Computed values

| Compound | Space group | System | Theory | Remark | Result |
|---|---|---|---|---|---|
| Ge5Si4C | Imm2 | - | PET-OMat-S (machine-learned potential) | - | volume 20 Å³ per atom |
| C5H6N2O5 | P-1, No. 2 | at p = 2 GPa | r2SCAN+D3(BJ) | doubtful | mean electron mass 3.61 electron masses |
| PuIr3B2 | P6/mmm | +2.4% biaxial strain in the (0001) plane | MACE-MPA-0 (machine-learned potential) | - | volume 14 Å³ per atom |
| NaSc2AsO6 | R3, No. 146 | - | DFT-PBEsol | - | bulk modulus 130 GPa |
| Sc6Zn6SnSi2 | C2/m, No. 12 | - | DFT-r2SCAN | - | density of states within about 0.4 eV of the Fermi level 0.636 states/eV per atom |
| V5ZnC2 | Immm, No. 71 | - | DFT-r2SCAN | - | density 6.333 g/cm³; mean distance to the nearest neighbour 2.155 Å; lattice constant a 3.077 Å; lattice constant b 5.353 Å; lattice constant c 10.95 Å; mean distance from the Zn site to its 12 nearest neighbours 2.728 Å |
| TaNbVO6 | Cm, No. 8 | uud state | DFT-HSE06 | - | calculated band gap 1.7 eV |
| Pt5Ni3 | I-4m2, No. 119 | - | EAM (force field) | - | shear modulus (Hill average) 63.93 GPa; Young's modulus (Hill average) 175.9 GPa; elastic constant C11 289.9 GPa; elastic constant C12 210.1 GPa; elastic constant C13 207.0 GPa; elastic constant C33 287.1 GPa |
| SnGeBi4Te8 | Cm, No. 8 | uniaxial strain ∥ [010]: +1.5% | MACE-MPA-0+D3(BJ) (machine-learned potential) | - | volume 33 Å³ per atom |
| GaS | R-3m, No. 166 | at p = 2 GPa | mBEEF | doubtful | mean electron mass 0.51 electron masses |
| HfGe3 | Cmcm, No. 63 | - | DFT-PBEsol | - | calculated band gap 0.0 eV |
| C11H24Cl6Tl2Te2 | P-1 | - | rVV10 | - | calculated band gap 2.0 eV |